Simulation summary

Calculations on v_P in gallium phosphide (total magnetization (μB): 1 for q = +2, 0 for q = +1) with DD-r2SCAN (remark: one charge is never the lowest (negative U); other motions may carry the capture; from an extrapolated curve; such barriers missed their lab check, and real ones can be far lower) yield an electron capture barrier from Marcus theory (initial charge state +2) of 1.04 eV.

With HISS, we obtain for the v_Ga–H_i center in gallium arsenide (total magnetization (μB): 2 for q = 0, 1 for q = -1) (remark: the spin is unsure; the carrier changes its orbital on the way; such barriers missed their lab check, and real ones can be far lower) an electron capture barrier from Marcus theory (initial charge state 0) of 1.00 eV and a Marcus activation energy for hole capture by the defect in charge state -1 of 0.00 eV.

Calculations on the Bi_Si–Si_i center in silicon (N↑ − N↓ equivalent to 1 μB at q = +2 and 0 μB at q = +1, higher-lying local minimum at q = +2) with HSE06 (remark: one charge is never the lowest (negative U); the pair isn't bound at some charges; one vibration describes it poorly; such barriers missed their lab check, and real ones can be far lower) yield an electron capture barrier from Marcus theory (initial charge state +2) of 0.28 eV, a hole capture barrier Eb (classical, CCD, initial charge state q = +1) of 0.05 eV and a Marcus activation energy for hole capture by the defect in charge state +1 of 0.06 eV.

With r2SCAN, we obtain for S on O's site next to Sn on Si's site in alpha-quartz SiO2 [P3221] (net spin 0 μB at charge +2 and 1 μB at charge +1, in a metastable form at charge +1) (remark: it has rearranged away from the named sites; one charge is never the lowest (negative U); one vibration describes it poorly; such barriers missed their lab check, and real ones can be far lower) an electron capture barrier from Marcus theory (initial charge state +2) of 2.37 eV, a hole capture barrier Eb (classical, CCD, initial charge state q = +1) of 0.02 eV and a Marcus activation energy for hole capture by the defect in charge state +1 of 0.03 eV.

With r2SCAN, we obtain for P on C's site next to interstitial C in 4H-SiC [P63mc] (on the hexagonal site of C, net spin 0 μB at charge +3 and 1 μB at charge +2, in a metastable form at charge +2) (remark: it has rearranged away from the named sites; the pair isn't bound at some charges; such barriers missed their lab check, and real ones can be far lower) an electron capture barrier from Marcus theory (initial charge state +3) of 0.17 eV, a hole capture barrier Eb (classical, CCD, initial charge state q = +2) of 0.06 eV and a Marcus activation energy for hole capture by the defect in charge state +2 of 0.11 eV.

With r2SCAN, we obtain for Ti on Hf's site next to interstitial H in monoclinic HfO2 [P21/c] (net spin 1 μB at charge 0 and 0 μB at charge -1, in a metastable form at charge 0) (remark: one charge is never the lowest (negative U); one vibration describes it poorly; the host also self-traps holes; from an extrapolated curve; such barriers missed their lab check, and real ones can be far lower) a Marcus activation energy for hole capture by the defect in charge state -1 of 0.02 eV.

With HISS, we obtain for O_i in m-zirconia (total magnetization (μB): 1 for q = -1, 0 for q = -2) (remark: one charge is never the lowest (negative U); the host also self-traps holes; such barriers missed their lab check, and real ones can be far lower) a Marcus activation energy for hole capture by the defect in charge state -2 of 0.07 eV.